Calculated properties

| Formula | Space group | Case | Functional | Remark | Result |
|---|---|---|---|---|---|
| monoclinic ZrO2 | P2_1/c | C–Mg defect pair (C_O–Mg_Zr) | PBE0 | C_O(+6) may not be converged | binding energy (positive = bound) for C_O^{+6} + Mg_Zr^{-2} → (C_O–Mg_Zr)^{+4} 3.52 eV |
| C | Fd-3m | Be on C's site next to S on C's site | HSE06 | - | binding energy (positive = bound) for Be_C^{-2} + S_C^{+2} → (Be_C–S_C)^{0} 6.09 eV; binding energy (positive = bound) for Be_C^{-2} + S_C^{+1} → (Be_C–S_C)^{-1} 3.54 eV |
| ferroelectric orthorhombic HfO2 | - | Sr–Y defect pair (Sr_Hf–Y_Hf) | r2SCAN | the host may rearrange around Sr_Hf(+1) | binding energy (positive = bound) for Sr_Hf^{+1} + Y_Hf^{-1} → (Sr_Hf–Y_Hf)^{0} 0.36 eV |
| hexagonal BN | - | N–N defect pair (N_B–N_B) | HSE06 | - | binding energy (positive = bound) for EF at midgap 0.08 eV; binding energy (positive = bound) for neutral defects 0.08 eV |